Calculated properties

B2 MnNi (space group Pm-3m, #221) / r2SCAN meta-GGA / largest atomic moment 3.78 μB / magnetisation 2.25 T / size of the spin polarisation at Fermi level 39 % / lead of parallel spins over the best other order 139 meV per magnetic atom
GePt7 (space group Fm-3m, #225) / r2SCAN meta-GGA / formation energy -0.12 eV/atom
Hf2NZn (space group Cmcm, #63) / r2SCAN meta-GGA / surface energy of the lowest termination of the easiest face 1.66 J/m² / work function of the lowest termination of the easiest face 4.65 eV
Ge15O48RuSr16 (space group Fm-3m, #225) / r2SCANh / formation energy -2.42 eV/atom
Ni2O4Ti (space group Fd-3m, #227) / r2SCAN meta-GGA (remark: the magnetic order is undecided) / magnetic moment 0.57 μB/atom
CrRh5 (space group Cmmm, #65) / OFR2 / theoretical band gap 0.00 eV
CrMo17N36 (space group R3m, #160) / r2SCAN meta-GGA / shear modulus 218 GPa / Young's modulus 540 GPa
Sb4Se3S3 (space group Pmc21), interstitial C / r2SCAN+rVV10, against HSE06's band edges / defect's donor level, below the conduction-band bottom 0.43 eV